DFT results

compound & symmetry & case & method & result \\
\hline
monoclinic NaN3 & - & (100) surface plane, 17.7 Å film & r²SCAN+D3(BJ) & E_vac − E_CBM 1.2 eV \\
SnGeSi14 & P-42m & Al atom occupying a Si lattice site (Al(Si)) (site 1 of 5), 1 in 28 & GGA-PBEsol & calculated ε(lowest unoccupied) − ε(highest occupied) 0.000 eV \\